Calculated properties

Experiment gives Si (phase not stated) a band gap of 1.17 eV (near 0 K).
Task: estimate the BLYP result for Si-II.
Answer: theoretical electronic band gap 0.00 eV

Task: estimate the DFT-PBEsol result for face-centered cubic La (001) (d_slab = 15.3 Å).
Answer: density of states N(E) averaged over approximately EF ± 0.2 eV 1.573 states/eV per atom

Q: What does WC give for PtPd2 (001) [I4/mmm] (d_slab = 11.9 Å)?
A: The density of states N(E) averaged over approximately EF ± 0.2 eV is 2.105 states/eV per atom.

Task: estimate the PBE+U+D3 result for the v_Bi^0 defect in CuBiOTe [P4/nmm] (32-atom simulation cell).
Answer: density of states N(E) averaged over approximately EF ± 0.4 eV 0.250 states/eV per atom